the reaction Rh(C2H4)2(acac)* → Rh(CH3C(O)CHC(CH2)O)(C2H4)2* + H* on Rh(211) precovered with 7.9 O per nm², 1.78 nm² cell, acac: acetylacetonate / harmonic transition-state theory on rev-vdW-DF2 (remark: this method missed its lab check on clean surfaces' barriers; the surface itself rearranges; may be too fast, as any rise to the separated fragments isn't counted) / log10 kf(200 °C) in s⁻¹: -2.4 / log10 kf(300 °C) in s⁻¹: 0.2 / log10 kf(400 °C) in s⁻¹: 2.0
reaction N2H4* → NH2NH* + H* on Ru(10-15) precovered with 1.2 DMBD per nm², 1.69 nm² cell, dmbd: 2,3-dimethylbutadiene / harmonic transition-state theory on RPBE//rev-vdW-DF2 / log10 kf(200 °C) in s⁻¹: 7.4 / log10 kf(300 °C) in s⁻¹: 8.4 / log10 kf(400 °C) in s⁻¹: 9.1 / base-10 logarithm of the per-site reverse rate constant in s⁻¹ at 300 °C and unit coverages: 4.0